| crystal | symmetry | system | functional | D(E) averaged from about 0.4 eV below to about 0.4 eV above E_F [states/eV per atom] |
|---|---|---|---|---|
| MgLa₂N₂ | I4/mmm | substitutional cadmium impurity at the magnesium site (CdMg), site fraction 1/5 | rMS-RPBEl | 0.328 |